Simulation summary

Task: estimate the DFT (r2SCAN) result for Al2O3 (aluminum oxide) [R-3c] (corundum phase, under uniaxial tensile stress in the [0001] direction) (remark: past the first instability in r2SCAN).
Answer: distance between the Al-O neighbours that the load stretches most (at 15% tensile strain) 2.087 Å, distance between the Al-O neighbours that the load stretches most (at 17.5% tensile strain) 2.136 Å, distance between the Al-O neighbours that the load stretches most (at 20% tensile strain) 2.211 Å, distance between the Al-O neighbours that the load stretches most (at 21.2% tensile strain) 2.251 Å and distance between the Al-O neighbours that the load stretches most (at 22.5% tensile strain) 2.312 Å

Q: What does r²SCAN+rVV10 give for one CO molecule in hydrogenated amorphous silicon nitride (SiN:H) with 20% H (modelled as Si44N62H26) (at one cell's lowest site, centred 2.99 Å from the nearest atom of the undisturbed glass, closest contact C to H 2.55 Å, at rest) (remark: the glass is a bond-switching model; for the intact gas, which may also react with the glass)?
A: The Bader charge of the molecule is -0.01 e, the bond length in the molecule is 1.136 Å, the largest displacement of an atom of the glass is 0.05 Å and the strain energy of the glass is 0.00 eV.

Q: What does RPBE//rev-vdW-DF2 give for the reaction Mo((CH3)3CNH)((CH3)3CN)(NH2)* + H* → Mo((CH3)3CN)(NH2)* + (CH3)3CNH2* on Mo/N-terminated β-Mo2N(001) (remark: the program warned about an electronic state; the saddle is only one stage's, and another may be higher; DFT didn't follow the whole path)?
A: The activation barrier from the separately adsorbed reactants is 1.83 eV.

Task: estimate the DFT (r2SCAN) result for a Zn atom (bonded to 4 O; 3.94 Å from the defect) at an O vacancy (charge +2; the missing O was bonded to 3 In and 1 Zn; nearest metals Zn at 2.1 Å, In at 2.2 Å, In at 2.5 Å, In at 2.7 Å and Zn at 3.4 Å) in non-crystalline In-Zn oxide of metal composition In:Zn = 1:1 (remark: not checked against measurements; a learned potential made the glass; without the cell's charged background, about 0.2 eV higher per unit of positive charge; with the core hole its sign may differ).
Answer: initial-state Zn 1s binding-energy shift (relative to its element's mean in the defect-free film) -0.28 eV and initial-state Zn 1s binding-energy shift (relative to the same atom without the defect) 0.23 eV

Task: estimate the ωB97M-V//ωB97X-D3(BJ) result for gaseous CFCl3 (name: trichlorofluoromethane).
Answer: Cl 3p share of the orbital emptied by vertical ionization 100 % and root-mean-square radius of the orbital emptied by vertical ionization 2.0 Å

Q: What does r²SCAN+rVV10 give for a slab model of the orthorhombic Pca21 ZrO2 (111) surface (free-standing, 5 cation layers) (polarization axis c, +3% applied biaxial strain, 1 OH⁻ bound to the positively poled surface and as many H⁺ to the negatively poled one per 49 Å² cell) (remark: not checked against measurements)?
A: The mean bond length in cation layer 1 (counted from the polarization's positive face) is 2.136 Å, the mean bond length in cation layer 2 (counted from the polarization's positive face) is 2.154 Å, the mean bond length in cation layer 3 (counted from the polarization's positive face) is 2.159 Å, the mean bond length in cation layer 4 (counted from the polarization's positive face) is 2.158 Å and the mean bond length in cation layer 5 (counted from the polarization's positive face) is 2.133 Å.

Q: What does r²SCAN on r²SCAN+rVV10 geometries give for a C atom (in CH3; bonded to 3 H, and to Si of the surface) of reacted CH2 (turned into CH3 (with H from the slab, on Si)) on H/Si(100)-(2×1) (1 ML, one H per dimer atom) (areal coverage of 0.85 per square nanometer) (remark: other products may be lower)?
A: The Bader charge of C (ground state) is -0.67 e, the Bader charge of C (with the core hole, counting its charge) is -1.41 e and the adsorbate's gain of Bader electrons with the core hole (which overstates the charge transfer) is 0.29.

Task: estimate the ωB97M-V//ωB97X-D3(BJ) result for gaseous SiF(NCO) (name: fluoro(isocyanato)silicon).
Answer: Si 3s share of the orbital emptied by vertical ionization 42 %, Si 3p share of the orbital emptied by vertical ionization 20 %, N 2p share of the orbital emptied by vertical ionization 16 %, O 2p share of the orbital emptied by vertical ionization 8 %, F 2p share of the orbital emptied by vertical ionization 8 % and root-mean-square radius of the orbital emptied by vertical ionization 1.8 Å

Task: estimate the ωB97X-D3(BJ) result for the reactant complex of the gas-phase abstraction Pt(MeCp)(CH3)3 + H → Pt(MeCp)(CH2)(CH3)2 + H2 (doublet state).
Answer: C-H distance (bond that the reaction breaks) 1.10 Å, C-H Mayer bond order (bond that the reaction breaks) 0.96, H-H distance (bond that the reaction forms) 3.00 Å and H-H Mayer bond order (bond that the reaction forms) 0.00

Task: estimate the PBE0-D3(BJ)//ωB97X-D3(BJ) result for an intermediate of the gas-phase ligand exchange Pt(MeCp)(CH3)3 + AlH(CH3)2 → PtH(MeCp)(CH3)2 + Al(CH3)3 (singlet, with both the old and the new bonds) (remark: not checked against measurements).
Answer: enthalpy at 298 K relative to the separated reactants -43.2 kJ/mol

Task: estimate the RPBE//r²SCAN+rVV10 result for the reaction Ga* + SiBr4(g) → [1 Si in Ga's place, with 1 Br adsorbed]* + GaBr3(g) at a top Ga atom (originally bonded to 3 O) on adsorbate-free β-Ga2O3(010) (in-plane supercell area: 1.37 nm2) (remark: not checked against measurements; the surface is metastable, as it has a lower form).
Answer: reaction energy of the conversion -4.09 eV

Q: What does harmonic transition-state theory on optB88-vdW//rev-vdW-DF2 give for the reaction Ta(HCl)N* → TaN* + HCl* on N-terminated ε-TaN(10-11) (remark: the same calculation in rev-vdW-DF2 missed its lab check on barriers; freeing the products takes more than this barrier; only an estimate, as no saddle converged; a reactant or product has no intact minimum)?
A: The log10 of the forward rate constant in s⁻¹ (200 °C) is 12.1, the log10 of the forward rate constant in s⁻¹ (300 °C) is 12.3 and the log10 of the forward rate constant in s⁻¹ (400 °C) is 12.4.

Task: estimate the r²SCAN+rVV10 result for the removal of one surface atom as Mo(g) on N/Mo(100) with 5.1 N atoms nm⁻² adsorbed on the originally clean surface (in-plane supercell area: 0.79 nm2) (remark: not checked against measurements; an upper bound; r2SCAN+rVV10's magnetism here may be an artefact).
Answer: removal energy (at the easiest site found, with any ligands taken from the surface) 7.27 eV

Q: What does DD-RSH-CAM give for Pd on Mg's site in MgO [Fm-3m]?
A: The distance from the Pd atom to its nearest neighbour, O (charge -1) is 2.24 Å, the displacement of the Pd atom from the lattice site (charge -1) is 0.00 Å, the distance from the Pd atom to its nearest neighbour, O (charge -2) is 2.25 Å and the displacement of the Pd atom from the lattice site (charge -2) is 0.23 Å.

Task: estimate the r²SCAN+rVV10 result for the reaction Si-N + HF → Si-F + H-N of one molecule with one Si-N bond in Si4O5N2 (amorphous) (at one 1.73 Å bond picked as typical, with the attacked Si bonded to 2 O and 2 N, and the leaving N to 3 Si at angles of 107° and 129° to the bond, in the product) (remark: a learned potential made the glass; the attacked bond doesn't fully break).
Answer: distance from the attacked Si to the leaving N 1.90 Å, distance from the attacked Si to the molecule's F 1.69 Å, distance from the molecule's F to the transferred H 2.04 Å and distance from the leaving N to the transferred H 1.05 Å

Q: What does optB88-vdW//rev-vdW-DF2 give for CH2CHO(a) → CH2CO(a) + H(a) on the Ru(0001) facet (remark: not checked against measurements)?
A: The reaction energy (each species adsorbed separately) is -0.25 eV.

Task: estimate the optB88-vdW//r²SCAN+rVV10 result for an inhibitor layer of dichlorodimethylsilane (bound by SiMe2Cl2 → SiC2H6Cl* + Cl*) on TiN (100), bare (1.78 nm² periodic slab model) (remark: r2SCAN+rVV10 missed its lab check on layers' densities and losses; its electronic state is in doubt).
Answer: reaction energy per added molecule (from 0 to 0.6 per nm²) -1.56 eV, reaction energy per added molecule (from 0.6 to 1.1 per nm²) -1.65 eV, reaction energy per added molecule (from 1.1 to 1.7 per nm²) -1.61 eV and reaction energy per added molecule (from 1.7 to 2.2 per nm²) -0.61 eV

Task: estimate the ωB97M-V/SMD//B3LYP-D4 result for the second saddle point on the pathway for aqueous-phase Si–N cleavage by HF in a Si(NHSiH3)F2–NHSiH3 cluster representing silicon nitride (3 further explicit waters, etchant at 1 mol/L, associative path; at this point: H transfer).
Answer: Si-N Wiberg bond order (bond to the leaving group) 0.62, intrinsic atomic orbital charge on the central Si 1.92 e and intrinsic atomic orbital charge on the leaving N -1.09 e

Task: estimate the HSE06 on r²SCAN geometries result for an O atom (bonded to 3 Ga at 1.88 to 1.96 Å) in amorphous In-Ga oxide (In:Ga = 1:5) (defect-free, quenched sample 1) (remark: such values missed their lab check; a learned potential made the glass).
Answer: quadrupole coupling C_Q of ¹⁷O -3.02 MHz

Q: What does r²SCAN+rVV10//rev-vdW-DF2 give for the reaction 5 CoSi(s) + Co(CO)4(g) → 3 Co2Si(s) + 2 SiO2(s) + 4 C(s) (remark: this method missed its lab check, putting depositions too far uphill)?
A: The electronic reaction energy is -11.63 eV, the reaction free energy with each gas at 1 bar (200 °C) is -9.82 eV, the reaction free energy with each gas at 1 bar (300 °C) is -9.47 eV and the reaction free energy with each gas at 1 bar (400 °C) is -9.12 eV.

Q: What does DFT (r2SCAN) give for an In atom (bonded to 5 O; 3.74 Å from the defect) at an O vacancy holding one H (charge +1; as H on metal; the missing O was bonded to 3 Ga and 1 Zn; nearest metals Ga at 2.1 Å, Zn at 2.2 Å, Ga at 2.4 Å, Ga at 2.5 Å and Ga at 3.1 Å) in amorphous InGaZnO4 of low density (5.53 g/cm³) (remark: such values missed their lab check, which had only other elements; a learned potential made the glass; the structure isn't a minimum in HSE06)?
A: The quadrupole coupling C_Q of ¹¹⁵In is 242 MHz and the field-gradient asymmetry η is 0.87.

Q: What does ωB97X-D3(BJ) give for the protonolysis reaction SiH3N(CH3)2(g) + CH3OH(g) → SiH3OCH3(g) + HN(CH3)2(g)?
A: The activation entropy at 298 K and 1 bar (from separated reactants, singlet path) is -170.6 J/(mol K) and the zero-point contribution to the activation enthalpy (from separated reactants, singlet path) is -1.9 kJ/mol.

Q: What does DFT (PBEsol) give for Sc-doped wurtzite AlN with Sc on 41.7% of cation sites, filling adjacent (0001) planes one after another (fully relaxed Al28Sc20N48 supercell)?
A: The longitudinal sound speed along c at open circuit is 8.57 km/s.

Task: estimate the r²SCAN+rVV10 result for the reaction MoCl5 → MoCl4* + Cl* at a full inhibitor layer of C6H6 (bound by C6H6 → C6H5* + ½ H2; 2.7 per nm²) on bare W(110) (1.48 nm² cell) (remark: the inhibitors move aside, over an unknown barrier).
Answer: reacting Mo-Cl distance at the transition state 3.48 Å, reacting Mo-W distance at the transition state 3.41 Å and reacting Cl-W distance at the transition state 2.54 Å